Simulation summary

TaW7 [P4/mmm] by r2SCAN => atomic volume 16 Å³ per atom
Ba2CaAl2As4 [C2/m] by OFR2 => atomic volume 26 Å³ per atom